Calculated properties

1. wurtzite AlN, pair made of Ga at the Al position and Hf at the Al position, charge 0, spin 1/2, about C1 symmetry, nucleus: N with 4 Al at 1.87 to 1.90 Å, 3.56 Å from the atom with the most spin: HSE06 (remark: the sign means little, as η is near 1) ¹⁴N nuclear quadrupole coupling constant 0.15 MHz, η 0.98